crystal & symmetry & functional & K0 [GPa] \\
\hline
Ta₆Ca₄O₁₉ & I23, #197 & r2SCAN & 103 \\
La₄C₂N₅ & C2/m, #12 & r2SCAN & 143 \\
K₃BS₃O₁₂ & Ibca, #73 & r2SCAN & 29 \\
L12 Ni₃Ge & Pm3̄m, #221 & r2SCAN & 215 \\
Zr2Ir2Al & Immm & r2SCAN & 185 \\
GdAu & Cmcm & r2SCAN & 85 \\
AlLa₃Si₂ & Pnma, #62 & r2SCAN & 51 \\
BaV₂O₁₀P₂ & P2₁/c, #14 & r2SCAN+U & 79 \\
AuCuLaCa & F4̄3m, #216 & r2SCAN & 60 \\
Ca3Ag3Sb2As & P-62m & r2SCAN & 58 \\
In2Nb3Cl9 & C2/m & r2SCAN & 13 \\
GaMnSc & Imma, #74 & r2SCAN & 83 \\
ScTe & P4/nmm, #129 & r2SCAN+rVV10 & 60 \\
Ga₂MnCl₈ & Pc, #7 & r2SCAN+U+rVV10 & 15 \\
Ti2TaIn & P4/mmm & r2SCAN & 119 \\
Ba3SrNb2O9 & P-3m1 & r2SCAN & 97 \\
KH₃S₂O₈ & P2₁/c, #14 & r2SCAN & 16 \\
Ag₂TeS & Cmc2₁, #36 & r2SCAN+rVV10 & 50 \\
CuPtW & P4/nmm, #129 & r2SCAN & 242 \\
TiCsCl₃ & C2/m, #12 & r2SCAN+U+rVV10 & 20 \\
BiSc₂As & P6₃/mmc, #194 & r2SCAN & 77 \\
In₃YLa₅ & P6₃/mcm, #193 & r2SCAN & 39 \\
AgPt₂B₂ & I4/mmm, #139 & r2SCAN & 164 \\
Zn₁₆AgMg₂ & R3m, #160 & r2SCAN & 85 \\